Simulation summary

- MoAs [P-6m2, No. 187], -2% strain applied along the [0001] axis: HSEsol+SOC N(E) within ~0.2 eV of E<sub>F</sub> 0.360 states/eV per atom, average electron speed at the Fermi level 6.476 10⁵ m/s
- BaRhIrAl<sub>2</sub> [I-4m2, No. 119], at the lattice parameters of BaRhIrSn<sub>2</sub>: PBEsol N(E) within ~0.2 eV of E<sub>F</sub> 0.401 states/eV per atom, direction-averaged Drude plasma frequency 2.790 eV, in-plane Drude plasma frequency 3.013 eV, ρ × λ (directional average) 30.16 10⁻¹⁶ Ω m², basal-plane resistivity scaling figure of merit (ρ<sub>0λ</sub>) 28.50 10⁻¹⁶ Ω m²
- Sr<sub>2</sub>InSi [Amm2, No. 38]: HSE06 N(E) within ~0.2 eV of E<sub>F</sub> 0.250 states/eV per atom, average electron speed at the Fermi level 5.200 10⁵ m/s, modulus of rigidity (Hill average) 28.08 GPa, Hill-averaged Young's modulus 67.06 GPa, Poisson's ratio from the Hill-averaged bulk and shear moduli 0.194, longitudinal sound velocity v<sub>l</sub> (polycrystalline) 4.243 km/s
- NaRhCl<sub>6</sub> [R-3, No. 148]: r²SCAN N(E) within ~0.2 eV of E<sub>F</sub> 0.974 states/eV per atom